First-principles data

## Si atom occupying one Sc site at a Σ11 (113)/[1-10] symmetric tilt grain boundary in Cu3Au-type Al3Sc, one solute atom per 1.11 nm²
RPBE results
remark: not checked against measurements
ΔE_seg for the lowest-energy segregation site, bulk Al3Sc substitutional reference (negative = attractive): -1.13 eV

## Cu replacing Al at the coincidence interface of Al3Sc(111) with O-terminated α-quartz SiO2(0001), substituting for Al 1.5 Å from the interface plane, one solute atom per 0.87 nm², matched at 3:4 surface cells, rotated by 30°, SiO2 strained by 1.7% and 1.7%
DFT-r2SCAN results
remark: not checked against measurements; an idealized interface, with no sites tried inside the SiO2; the partner has distorted; a lower structure may exist; the solute relaxes over 1 Å off that site
E_seg vs. substitutional solute in bulk Al3Sc (E_seg < 0: segregation favored): -0.89 eV

## substitutional Cl on the Al site at the Al₃Sc(111)/Ti(0001) coincidence interface, one impurity atom per 0.87 nm², near-coincidence match of 1:4 surface cells, in-plane rotation 0°, misfit accommodated by straining the titanium -1.6% and -1.6%
RPBE results
remark: not checked against measurements; an idealized interface, with no sites tried inside the Ti
ΔE_seg for the lowest-energy segregation site, bulk Al3Sc substitutional reference (negative = attractive): -1.00 eV

## Cl replacing Sc at the coincidence heterointerface of Al3Sc(111) and the N-terminated (111) face of TiN, one solute atom per 0.87 nm², matched at 1:4 surface cells, rotated by 0°, TiN strained by -3.4% and -3.4%
RPBE results
remark: not checked against measurements; an idealized interface, with no sites tried inside the TiN
ΔE_seg for the lowest-energy segregation site, bulk Al3Sc substitutional reference (negative = attractive): -0.88 eV

## Si substituting for Al at the Al3Sc(111)/N-terminated WC-type TaN(0001) coincidence interface, one solute atom per 0.87 nm², matched at 1:4 surface cells, rotated by 0°, TaN strained by -1.6% and -1.6%
DFT-r2SCAN results
remark: not checked against measurements; an idealized interface, with no sites tried inside the TaN
ΔE_seg for the lowest-energy segregation site, bulk Al3Sc substitutional reference (negative = attractive): -0.12 eV

## P_Al at the Al3Sc(111)//Ru(0001) CSL interface, one solute atom per 0.87 nm², matched at 3:13 surface cells, rotated by 16.1°, Ru strained by 2.7% and 2.7%
DFT-PBEsol results
remark: not checked against measurements; an idealized interface, with no sites tried inside the Ru
ΔE_seg for the lowest-energy segregation site, bulk Al3Sc substitutional reference (negative = attractive): -0.73 eV

## S substituting for Al at the coincidence interface of Al3Sc(111) with two sheets of graphene, substituting on the most compressed Al site, one solute atom per 0.87 nm², matched at 3:16 surface cells, rotated by 30°, graphene strained by 1.8% and 1.8%
r2SCAN+rVV10 results
remark: not checked against measurements; an idealized interface, with no sites tried inside the graphene
E_seg vs. substitutional solute in bulk Al3Sc (E_seg < 0: segregation favored): -0.87 eV

## S substituting for Sc at the coincidence interface of Al3Sc(111) with Si-terminated 3C-SiC(111), one solute atom per 1.16 nm², matched at 4:13 surface cells, rotated by 13.9°, SiC strained by 4.1% and 4.1%
DFT-PBEsol results
remark: not checked against measurements; an idealized interface, with no sites tried inside the SiC
ΔE_seg for the lowest-energy segregation site, bulk Al3Sc substitutional reference (negative = attractive): -2.25 eV